DFT results

Within r²SCAN+rVV10, a defect-free freestanding 1H-MoS₂ monolayer with one F atom on it (remark: bonds of the sheet break open; the atom probably desorbs more easily than it passes) is found to have a zero-point vibrational correction to the crossing barrier from the adsorbed minimum of 0.03 eV.
A Ga atom (bonded to 4 O; 2.78 Å from the defect) at an O vacancy holding two H (charge +2; as one H on metal and a hydroxyl; the missing O was bonded to 2 In and 2 Zn; nearest metals In at 1.9 Å, Zn at 2.1 Å, Zn at 2.2 Å, Ga at 3.1 Å and In at 3.2 Å) in amorphous mixed oxide of indium, gallium and zinc in the atomic proportions 1:1:4 was studied in r2SCAN (remark: not checked against measurements; a learned potential made the glass; without the cell's charged background, about 0.2 eV higher per unit of positive charge; with the core hole its sign may differ), where its initial-state Ga 1s core-level shift (CLS) from the mean Ga binding energy in the defect-free film equals 0.31 eV and its initial-state ΔBE(Ga 1s) vs. the same atom without the defect equals 0.14 eV.
Within r²SCAN on HSE06 geometries, Os on Al's site in wurtzite AlN in P63mc (charge 0, spin 1/2, about Cs symmetry, nucleus: Os with 4 N at 2.00 to 2.14 Å, part of the defect and with the most spin) (remark: transition-metal guests' couplings missed their lab check; the orbital term is left out, and may be large; the isotropic part lacks core polarization; in a test radical the isotropic part was over 25% off the all-electron value) is found to have an axial part b of the ¹⁸⁹Os hyperfine interaction (A∥ = a_iso + 2b) of 73.4 MHz.
the gas-phase abstraction SiH(N(CH3)2)3 + H → SiH(N(CH2)(CH3))(N(CH3)2)2 + H2 was studied in ωB97M-V//ωB97X-D3(BJ) (remark: this method missed its lab check on activation energies), where its Δ‡H at 298 K (doublet PES, referenced to separated reactants) equals 10.8 kJ/mol.